Si(111), with one H on each top Si atom, etch step (*Si)2SiBr2 → the surface without it + SiBr2(g) (SiBr2 leaving; once the site has reacted with 1 HBr), 1.15 nm² cell | RPBE//r²SCAN+rVV10 (remark: r2SCAN+rVV10 missed its lab check on barriers; the saddle may be that of another motion) | activation barrier 1.77 eV | reverse barrier (from the adsorbed products) 0.09 eV | overall barrier (largest rise from any state to a later one, desorption included) 1.77 eV